DFT results

cubic BN, -2.4% uniaxial strain along [110] | r²SCAN | static permittivity 6.8 [experiment: unstrained BN (zincblende, F-43m): static permittivity 7.1]
GeSi in Cm | SevenNet-l3i5 (machine-learned potential) | energy of formation 0.01 eV per atom